Computed values

Ca2AgIn (space group Pmma), (100) surface, 10.5 Å film by WC (remark: doubtful) => density of states within about 0.2 eV of the Fermi level 0.703 states/eV per atom
In2CuAu6 (space group #136), (001) surface, 8.0 Å film by DFT (PBEsol) (remark: doubtful) => density of states within about 0.2 eV of the Fermi level 0.406 states/eV per atom
AlMoHf6 (space group #139) by HSEsol => density of states within about 0.2 eV of the Fermi level 0.583 states/eV per atom
Ni2PdCo2 (space group #139), (110) surface, 3.6 Å film by HSE06 hybrid DFT (remark: doubtful: the cells may be in different spin or electronic states, so their differences needn't come from the stated change) => density of states within about 0.2 eV of the Fermi level 0.174 states/eV per atom, spin polarisation near the Fermi level 39.16 %, largest spin moment on one atom 2.412 μB
L10 IrTa, (110) surface, 6.0 Å film by mBEEF => density of states within about 0.2 eV of the Fermi level 1.152 states/eV per atom
YAuIn (space group P-62m), (10-10) surface, 13.2 Å film by DFT (PBEsol) => density of states within about 0.2 eV of the Fermi level 0.667 states/eV per atom
CaPt3Si (space group I4mm) by HSE03 => density of states within about 0.2 eV of the Fermi level 0.207 states/eV per atom
NiYGe2 (space group #63), (100) surface, 6.1 Å film by DFT-LDA => density of states within about 0.2 eV of the Fermi level 0.917 states/eV per atom
beta-Nb2C (space group #162), (11-20) surface, 8.1 Å film by r2SCAN+SOC => density of states within about 0.2 eV of the Fermi level 0.665 states/eV per atom
Al2GaV5 (space group #139) by r2SCAN+SOC => density of states within about 0.2 eV of the Fermi level 0.767 states/eV per atom
La2Rh2Au (space group P4/mbm), (100) surface, 7.4 Å film by HSEsol+SOC => density of states within about 0.2 eV of the Fermi level 0.531 states/eV per atom
SnZnCa (space group #216), (110) surface, 4.7 Å film by r2SCAN meta-GGA (remark: doubtful) => density of states within about 0.2 eV of the Fermi level 0.357 states/eV per atom
RhTa4 (space group #87) by HSE12+SOC => density of states within about 0.2 eV of the Fermi level 0.453 states/eV per atom
Mg3IrCu2 (space group P-3m1), (10-10) surface, 11.4 Å film by DFT (PBEsol) => density of states within about 0.2 eV of the Fermi level 0.373 states/eV per atom
W2VTa3 (space group #123), (110) surface, 9.0 Å film by r2SCAN meta-GGA => density of states within about 0.2 eV of the Fermi level 1.034 states/eV per atom
Sn4AgAuPd2 (space group #164), (11-20) surface, 10.4 Å film by r2SCAN meta-GGA => density of states within about 0.2 eV of the Fermi level 0.387 states/eV per atom
BaMgAu2Ga (space group I-4m2), (100) surface, 8.9 Å film by DFT (PBEsol) (remark: doubtful) => density of states within about 0.2 eV of the Fermi level 0.493 states/eV per atom
Al3Ga2IrSc3 (space group #189), (10-10) surface, 17.2 Å film by r2SCAN meta-GGA => density of states within about 0.2 eV of the Fermi level 0.477 states/eV per atom
Cu8Co (space group #139) by DFT (PBEsol) => density of states within about 0.2 eV of the Fermi level 0.712 states/eV per atom, spin polarisation near the Fermi level -55.00 %, largest spin moment on one atom 1.137 μB
NiPd2, (001)-oriented film, about 12 Å thick ({110} on the underlying cubic axes), with Pt for the outermost Pd by HSE06 hybrid DFT => density of states within about 0.2 eV of the Fermi level 0.389 states/eV per atom, spin polarisation near the Fermi level -41.90 %, largest spin moment on one atom 1.479 μB
Au2PdHf (space group #59), (001) surface, 20.0 Å film by BLYP => density of states within about 0.2 eV of the Fermi level 0.475 states/eV per atom
Y4SeS2 (space group #166), (11-20) surface, 7.7 Å film by r2SCAN meta-GGA => density of states within about 0.2 eV of the Fermi level 0.693 states/eV per atom
CoNiCu2 (space group R-3m), (11-20) surface, 7.4 Å film by optB88-vdW => density of states within about 0.2 eV of the Fermi level 0.977 states/eV per atom, spin polarisation near the Fermi level -60.61 %, largest spin moment on one atom 1.772 μB
TaYN2 (space group #194), (11-20) surface, 7.9 Å film by vdW-DF3-opt1 => density of states within about 0.2 eV of the Fermi level 0.387 states/eV per atom